First-principles data

Q: What does DFT (r2SCAN) give for Y6Se5S in C2/m?
A: The rigidity modulus is 42.0 GPa, the elastic modulus (E) is 107 GPa, the Poisson's ratio is 0.28, the ρ is 5.64 g/cm^3, the modulus of hydrostatic compression is 80.2 GPa and the elastic anisotropy index Aᵁ is 1.6.

Task: estimate the r2SCAN+rVV10 result for HfVAt6 in P-31m, no. 162.
Answer: first-neighbor distance r(V–At) 2.92 angstrom and first-neighbor distance r(Hf–At) 2.94 angstrom

Task: estimate the r2SCAN+rVV10 result for Na3TcBr7 in Cm.
Answer: average volume per atom 28.4 A^3/atom

Task: estimate the DFT (r2SCAN) result for CaMnPH in P4/nmm, no. 129.
Answer: bandgap pressure coefficient αP -52.5 meV/GPa, theoretical ∂Eg/∂(ln V) 2.77 eV, d(log moment)/d(log volume) 0.42 and modulus of hydrostatic compression 52.7 GPa